Simulation summary

## In2(CN2)3 [P312]
r²SCANh results
mean atomic volume: 14 Å^3/atom

## La3Y2Al3O12 [Ia-3d]
hybrid DFT (HSE06) results
mean atomic volume: 14 Å^3/atom

## CdBeS2 [Pna21, No. 33]
r²SCAN+rVV10 results
mean atomic volume: 19 Å^3/atom

## PbBe3Al2O7 [P63mc, No. 186]
DFT (r2SCAN) results
calculated direct gap Eg^dir: 4.73 eV

## (101) HfAl2Ge surface [I4/mmm, No. 139]
DFT (PBEsol) results
E_surf: 1.5 J/m²

## LiMg6GaTe8 [F-43m]
r²SCAN+rVV10 results
formation energy from the elements: -0.9 eV per atom

## SrB5C2N2H3 [Cmc21, No. 36]
hybrid DFT (HSE06) results
calculated direct gap Eg^dir: 2.52 eV
calculated energy gap including spin-orbit interaction: 2.46 eV
ρ_calc: 2.67 g cm⁻³
formation energy ΔEcp relative to the most competing phases: 71 meV/atom

## Na3Y4AgSe2S6 [R-3m, No. 166]
the study of doping limits (r²SCAN, against HSE06's band edges) results
n-type doping limit (E_CBM − EF): 1.34 eV

## SbB3O6 [P63]
r²SCAN+rVV10 results
formation energy from the elements: -2.2 eV per atom

## VW2Ga2B4 [Immm, No. 71]
DFT (r2SCAN) results
mean atomic volume: 10 Å^3/atom

## YBC [Cmcm]
DFT (PBEsol) results
modulus of elasticity in shear: 99 GPa
modulus of elasticity in tension: 241 GPa

## Lu3ScAl8 [R3m, No. 160]
DFT (r2SCAN) results
magnetic moment per atom: 0.0 μB/atom